Calculated properties

α-cristobalite SiO<sub>2</sub>(101) slab bearing 4.9 single silanols (≡Si-OH) per square nanometer of surface, band of the Si-O stretch of OH bonded to Si (mixed with the motion of the slab's own bonds; bend of OH bonded to Si; the higher in wavenumber of 2 such; 6 modes per cell) at the reacting site after the step Hf-O-H* + HfCl4 → Hf-O-HfCl3* + HCl (earlier: HfCl4 binds at O-H and loses Cl as HCl, then H2O replaces the grafted group's Cl with OH, releasing HCl (three times)), 1.6 nm² surface cell / r2SCAN+rVV10 (remark: the product may have lower forms) / mean bond distance of the stretching bonds 1.619 Å / Cartesian spring constant between the bonded atoms along the internuclear axis 28.2 eV/Å² / band composition (share of the assigned motion) 59 %